Simulation summary

Ir6Ge2Si (space group P-62m, hexagonal) by GGA-PBEsol -> formation enthalpy -0.10 eV/atom